r²SCAN+D3(BJ) run on cubic diamond (C), +0.5% biaxial strain in the (111) plane finished: lowest optical phonon at the zone centre (negative if imaginary) = 1315 cm⁻¹
SevenNet-0 (machine-learned potential) run on Ge3Ru8Si [No. 187] finished: lowest optical phonon at the zone centre (negative if imaginary) = -68.69 cm⁻¹
MACE-MPA-0+D3(BJ) (machine-learned potential) run on GaO3Sc [No. 12] finished: lowest optical phonon at the zone centre (negative if imaginary) = 83.14 cm⁻¹
PBEsol run on CdHgTe2 [No. 115] finished: lowest optical phonon at the zone centre (negative if imaginary) = 26.00 cm⁻¹